[DFT-r2SCAN] CdI2-type PdTe2, at 1.5 GPa: lowest optical phonon frequency at Γ (imaginary shown as negative) = 72.26 cm-1
[DFT-PBE] Mg2VIr5C2 (space group P4/mbm, no. 127): volume = 13.1 Å³ per atom